Simulation summary

compound, symmetry, method, cell volume per atom [Å³ per atom]
zincblende SiGe, F4̄3m, PBEsol, 21
rhombohedral CdInAlO₄, R3m, MACE-MPA-0 (machine-learned potential), 13